HSE06 run on rhombohedral YOF (space group R-3m), Nb on Y's site finished: nearest-neighbor Nb-O distance (charge state +2) = 1.87 Å, Nb displacement from the ideal lattice site, charge state +2 = 0.21 Å, nearest-neighbor Nb-O distance (charge state +1) = 1.95 Å, Nb displacement from the ideal lattice site, charge state +1 = 0.16 Å, nearest-neighbor Nb-O distance (charge state 0) = 2.16 Å, Nb displacement from the ideal lattice site, charge state 0 = 0.03 Å
DD-RSH-CAM run on tetragonal perovskite TiPbO3, point defect Nb_{Pb} finished: nearest-neighbor Nb-O distance (charge state +3) = 1.99 Å, Nb displacement from the ideal lattice site, charge state +3 = 0.34 Å, nearest-neighbor Nb-O distance (charge state +2) = 2.09 Å, Nb displacement from the ideal lattice site, charge state +2 = 0.29 Å, nearest-neighbor Nb-O distance (charge state +1) = 2.11 Å, Nb displacement from the ideal lattice site, charge state +1 = 0.28 Å